Within DFT (LDA), O1-nickel(IV) oxide (under biaxial strain of -1.5% in the (0001) plane) is found to have a lowest zone-center optical phonon frequency (negative if imaginary) of 516.3 cm⁻¹.
TlReS4 (I41/amd) (at 3 GPa) was studied in DFT-PBE, where its volume equals 27 Å³/atom.
In₂BP₂As (I-4m2, no. 119) was studied in DFT-PBEsol, where its calculated density equals 5.013 g/cc, its mean nearest-neighbour distance equals 2.332 Å, its lattice constant a equals 3.791 Å, its c-axis length equals 17.39 Å and its avg. NN distance at the B site (4 neighbors) equals 2.144 Å.
Within PET-MAD-S 1.6 (machine-learned potential), Ga₂AlSb₃ (Imm2, no. 44) (under biaxial strain of +1.2% in the (001) plane) is found to have a volume of 29 Å³/atom.